Within r2SCAN ΔSCF on r2SCAN+rVV10 geometries, an O atom (bonded to H and C) of intact adsorbed ethylene glycol on bare Cu(111) surface (coverage = 1.14/nm2) is found to have a core-level O 1s binding energy (from the Fermi level, calibrated to one measured line) of 532.55 eV.
Within HSE06 ΔSCF on r2SCAN+rVV10 geometries, an O atom (bonded to W) of intact adsorbed WOCl4 on amorphous Al2O3 surface at a coverage of 7.2 OH per nm² (coverage = 0.90/nm2) (remark: its lab check passed, but had no case like this; one small patch, and a learned potential made the glass; the surface is metastable, as it has a lower form; a bond of the surface opens; less sure, as electrons probably drifted into a level that the hole pulls down) is found to have a core-level O 1s binding energy (from the vacuum level of the adsorbate-free surface, calibrated to one measured line) of 536.73 eV and a core-level O 1s binding-energy shift (relative to the substrate's own line) of 0.74 eV.
An O atom (bonded to C, and to Ru of the surface) of intact adsorbed acetic acid on (2×2)-O/Ru(0001) (0.25 ML, hcp hollow) (coverage = 0.99/nm2) was studied in PBEsol ΔSCF on r2SCAN+rVV10 geometries, where its core-level O 1s binding energy (from the Fermi level, calibrated to one measured line) equals 532.14 eV.
A surface O atom (bonded to H and Si, and to Hf of the adsorbate; level with the adsorbate-free surface's top heavy atom) beside the adsorbed product of the step Hf-O-H* + InMe3 → Hf-O-InMe2* + CH4 (earlier: HfCl4 binds at O-H and loses Cl as HCl, then H2O replaces the grafted group's Cl with OH, releasing HCl (three times)) on α-cristobalite SiO2(101) with 4.9 single silanols per nm² (coverage 0.61 per nm²) was studied in PBEsol ΔSCF on r2SCAN+rVV10 geometries (remark: its lab check passed, but had no case like this; the product may have lower forms), where its core-level O 1s binding energy (from the vacuum level of the adsorbate-free surface, calibrated to one measured line) equals 539.39 eV and its core-level O 1s binding-energy shift (relative to the substrate's own line) equals 1.44 eV.
Within HSE06 ΔSCF on r2SCAN+rVV10 geometries, a surface O atom (bonded to 3 Hf, and to Hf of the adsorbate; 1.5 Å below the adsorbate-free surface's top heavy atom) beside the adsorbed product of the step O-H* + O-Hf(C5H5)(NMe2)2* → (O)2Hf(C5H5)(NMe2)* + HNMe2 (earlier: HfCp(NMe2)3 binds at O-H and loses NMe2 as HNMe2) on hydroxylated monoclinic HfO2(-111), with 2.3 terminal OH and 2.3 bridging OH per nm² (coverage 0.76 per nm²) (remark: its lab check passed, but had no case like this; the product may have lower forms) is found to have a core-level O 1s binding energy (from the vacuum level of the adsorbate-free surface, calibrated to one measured line) of 534.67 eV and a core-level O 1s binding-energy shift (relative to the substrate's own line) of -0.53 eV.
An O atom (bonded to C, and to Zn of the surface) of intact adsorbed CoCp(CO)2 on clean amorphous InGaZnO4 (coverage = 0.86/nm2) was studied in HSE06 ΔSCF on r2SCAN+rVV10 geometries (remark: its lab check passed, but had no case like this; one small patch, and a learned potential made the glass; a bond of the surface opens), where its core-level O 1s binding energy (from the vacuum level of the adsorbate-free surface, calibrated to one measured line) equals 537.29 eV and its core-level O 1s binding-energy shift (relative to the substrate's own line) equals 1.25 eV.
An O atom (in ClMoO2; bonded to Mo, and to W of the surface) of the adsorbed product of the step MoO2Cl2 → MoO2Cl* + Cl* on bare W(110) surface (coverage = 0.88/nm2) was studied in RPBE ΔSCF on r2SCAN+rVV10 geometries (remark: its lab check passed, but had no case like this; the product may have lower forms), where its core-level O 1s binding energy (from the Fermi level, calibrated to one measured line) equals 530.01 eV.
Within r2SCAN ΔSCF on r2SCAN+rVV10 geometries, a surface O atom (bonded to H and Zr; accepting an H bond from O; 0.4 Å above the adsorbate-free surface's top heavy atom) beside intact adsorbed acetic acid on hydroxylated monoclinic ZrO2(-111) surface (4.5 bridging OH/nm²) (coverage = 0.75/nm2) (remark: its lab check passed, but had no case like this; at best metastable, as a reacted form is lower; a bond of the surface opens) is found to have a core-level O 1s binding energy (from the vacuum level of the adsorbate-free surface, calibrated to one measured line) of 536.42 eV, a core-level O 1s binding-energy shift (relative to the substrate's own line) of 1.76 eV, an initial-state part of the O 1s shift (relative to the substrate's own line) of 0.47 eV and a final-state (screening) part of the O 1s shift (relative to the substrate's own line) of 1.29 eV.
An O atom (in Cl2HHfO; bonded to H and Hf; accepting an H bond from O) of the adsorbed product of the step O-HfCl3* + H2O → O-HfCl2(OH)* + HCl (earlier: HfCl4 binds at O-H and loses Cl as HCl) on amorphous Ta2O5 surface at a coverage of 4.7 OH per nm² (coverage = 0.79/nm2) was studied in r2SCAN ΔSCF on r2SCAN+rVV10 geometries (remark: its lab check passed, but had no case like this; one small patch, and a learned potential made the glass; the surface is metastable, as it has a lower form; the product may have lower forms), where its core-level O 1s binding energy (from the vacuum level of the adsorbate-free surface, calibrated to one measured line) equals 536.16 eV, its core-level O 1s binding-energy shift (relative to the substrate's own line) equals 0.92 eV, its initial-state part of the O 1s shift (relative to the substrate's own line) equals -0.40 eV and its final-state (screening) part of the O 1s shift (relative to the substrate's own line) equals 1.32 eV.
Within PBEsol ΔSCF on r2SCAN+rVV10 geometries, an O atom (in Cl3MoO; bonded to Mo, and to Si of the surface) of reacted MoOCl4 (split into Cl3MoO (on Ni and Si) and Cl (on Si)) on pristine (010) facet of Pnma NiSi (smallest lattice constant b) (coverage = 0.89/nm2) (remark: its lab check passed, but had no case like this; the thin slab distorts; the surface is metastable, as it has a lower form; other products may be lower) is found to have a core-level O 1s binding energy (from the Fermi level, calibrated to one measured line) of 530.56 eV.
Within RPBE ΔSCF on r2SCAN+rVV10 geometries, an O atom (in CH3O3S, which has no bond to the surface; bonded to S; accepting an H bond from O; one of 3 alike) of reacted MeSO3H (split into CH3O3S (with no bond to the surface) and H (on O)) on TiN(111), with a full layer of O in the places of the next N, and H on one O in three (coverage 1.08 per nm²) (remark: its lab check passed, but had no case like this; an idealized termination; other products may be lower; the hole is probably overscreened in this small cell) is found to have a core-level O 1s binding energy (from the Fermi level, calibrated to one measured line) of 531.99 eV.
Within RPBE ΔSCF on r2SCAN+rVV10 geometries, an O atom (in ClMoO2; bonded to Mo, and to Ti of the surface) of reacted MoO2Cl2 (split into ClMoO2 (on Si and Ti) and Cl (on Ti)) on bare C54-TiSi2(001) (coverage 0.64 per nm²) (remark: its lab check passed, but had no case like this; the thin slab distorts; the surface is metastable, as it has a lower form; other products may be lower) is found to have a core-level O 1s binding energy (from the Fermi level, calibrated to one measured line) of 530.06 eV.